Crystal; Space group; Case; Theory; Result
PtMgIn; No. 216; -; DFT-LDA; atomic volume 20.3 Å³/atom
Nb3CrC4; Pm-3m; +2% biaxial strain in the (001) plane; MS1; calculated band gap 0.00 eV
Y6Sb3Te2Se; C2/m; -; HSE; formation energy -1.58 eV atom⁻¹
TiRuPdPt; No. 47; -; GGA-PBEsol; formation energy -0.58 eV atom⁻¹